Simulation summary

At the hybrid DFT (HSE06) level, N in an interstitial position next to N in an interstitial position (N_i–N_i) in baddeleyite-type hafnium oxide (most stable geometry for each charge state) (remark: not checked against measurements) shows an ε(+4/+2) − E_VBM at ΔV/V = -1.5% (hydrostatic) of 1.065 eV, an ε(+4/+2) − E_VBM at ΔV/V = +1.5% (hydrostatic) of 1.017 eV, a CTL (+4/+2) referenced to the valence band edge, -2% in-plane biaxial strain on (001) of 0.998 eV, a CTL (+4/+2) referenced to the valence band edge, +2% in-plane biaxial strain on (001) of 1.139 eV, an ε(+4/+2) − E_VBM under [100] uniaxial stress at -1% strain of 1.026 eV and an ε(+4/+2) − E_VBM under [100] uniaxial stress at +1% strain of 1.042 eV.